First-principles data

At the MACE-MPA-0 (machine-learned potential) level, NbRuCo (P63/mmc, no. 194) shows a c44 of 95.55 GPa, a Hill-averaged Poisson ratio of 0.312, a longitudinal acoustic velocity (polycrystalline average) of 6.456 km s⁻¹, a transverse sound velocity vt of the polycrystalline aggregate of 3.372 km s⁻¹ and a θD from elastic constants of 465.1 K.